| Crystal | Case | Method | Atomic p spin population ρp (PAW sphere) [electrons] |
|---|---|---|---|
| monoclinic HfO2 | hafnium-site niobium paired with hafnium-site scandium, charge +1, spin 1/2, about C1 symmetry, nucleus: O with 3 Hf at 2.03 to 2.16 Å, 2.83 Å from the atom with the most spin | HSE06 | 0.035 |